Calculated properties

r²SCAN run on CaBe2Ge2-type Ir2Si2Y finished: Re εr at 633 nm wavelength = -0.91, ε″(633 nm) = 17